Calculated properties

Q: What does optB86b-vdW give for the Li<sub>3</sub>BrI<sub>2</sub> (010) surface [Imm2] (slab thickness = 13.1 Å)?
A: The conduction band minimum below the vacuum level is 2.51 eV.